First-principles data

| Crystal | Case | Functional | Remark | Result | observed |
|---|---|---|---|---|---|
| P6̄2m TaN(101̄0)/Cm ScAl₃N₄(010) [wurtzite (11-20)] | - | r2SCAN+rVV10 with HSE06 band edges | this method failed a lab check: a barrier's change between two metals on one substrate | electron barrier height 1.80 eV; hole barrier height 3.24 eV | - |
| F4̄3m GaAs(100)/I4̄2d ZnSnAs₂(100) junction, lattice match 3 | - | r2SCAN+rVV10 with HSE06 band edges | not checked against measurements | ΔEv (GaAs relative to ZnSnAs₂) -0.20 eV; ΔEc (GaAs relative to ZnSnAs₂) 0.46 eV | - |
| F4̄3m SiC(110)/F4̄3m BN(110) junction | - | r2SCAN+rVV10 with HSE06 band edges | - | ΔEv (SiC relative to BN) 1.05 eV; ΔEc (SiC relative to BN) -2.52 eV | - |
| Fm3̄m Cs₂GeF₆(110)/Fd3̄m C(110) | - | r2SCAN+rVV10 | - | closest atomic contact across the interface 2.57 Å | - |
| interface between crystalline TaN and Al₂O₃ | - | r2SCAN meta-GGA | a learned potential made the glass; this method failed its lab check | gate electrode EWF 4.647 eV | - |
| P6₃/mmc Re(101̄0)/P4₂/mnm MgF₂(101) | - | r2SCAN+rVV10 | - | closest atomic contact across the interface 2.22 Å; interfacial dipole energy 0.89 eV | - |
| Fm3̄m TaN(100)/Pmc2₁ AlGaN₂(010) [wurtzite (10-10)] | - | r2SCAN+rVV10 | this method failed a lab check: work of separation | work per unit area to separate the interface into two free surfaces 2.40 J/m² | - |
| amorphous Sr0.7Ta0.3O1.45 on 4H-SiC | - | r2SCAN with hybrid band edges | a learned potential made the glass; this method failed a lab check: barrier for electrons | ΔEc (Sr₀.₇Ta₀.₃O₁.₄₅ relative to 4H-SiC) -0.273 eV | - |
| interface between crystalline PtRh and ZrO₂, with 7 interfacial O atoms per nm² | - | r2SCAN with HSE06 band edges | a learned potential made the glass; doubtful | hole barrier height 1.612 eV | - |
| I-42d ZnSnP2(100) on P-4m2 Si3Ge(110) [diamond structure (100)] | - | r2SCAN+rVV10 with dielectric-dependent hybrid r2SCAN band edges | not checked against measurements | ΔEv (ZnSnP₂ relative to Si₃Ge) -0.73 eV; ΔEc (ZnSnP₂ relative to Si₃Ge) 0.25 eV | - |
| Fm3̄m MgS(100)/Pnnm FeP₂(101) junction | - | r2SCAN+rVV10 with HSE06 band edges | - | ΔEv (MgS relative to FeP₂) -1.24 eV; ΔEc (MgS relative to FeP₂) 0.98 eV | - |
| interstitial O at the PtSi(110)/Si(111) interface | 0.65×10¹⁴ per cm² | r2SCAN meta-GGA | another sort of site lies lower; an idealized interface; this method failed its lab check | E(impurity at interface) − E(impurity in bulk Si) -1.13 eV; bulk-to-interface segregation energy ΔE_seg (PtSi bulk reference) -3.16 eV; n-SBH shift relative to the undoped interface 0.00 eV | - |
| Si(110)–RhSi interface, with interfacial Al | - | r2SCAN with HSE06 band edges | this method failed its lab check | electron barrier height 0.61 eV; hole barrier height 0.51 eV | - |
| AlSb(001)–Ti interface | - | r2SCAN with HSE06 band edges | this method failed a lab check: a barrier's change between two contacts on one III–V crystal; this method failed a lab check: a barrier's change between two nitrides or other such compounds on Si or Ge | electron barrier height 0.88 eV; hole barrier height 0.69 eV | Ti on AlSb: Schottky barrier for holes 0.53 eV (p-type) |
| Pnma CaSc₂O₄(100)/Pmc2₁ InGaN₂(010) [wurtzite (10-10)] | - | r2SCAN+rVV10 | - | work per unit area to separate the interface into two free surfaces 1.01 J/m²; closest atomic contact across the interface 1.88 Å; interfacial dipole energy -1.64 eV | - |
| interface between GaNdO₃ and InGaAs₂ | - | r2SCAN with hybrid band edges | a learned potential made the glass; this method failed its lab check; 4f levels left out | ΔEc (GaNdO₃ relative to InGaAs₂) 2.08 eV; ΔEv (InGaAs₂ relative to GaNdO₃) 2.563 eV | - |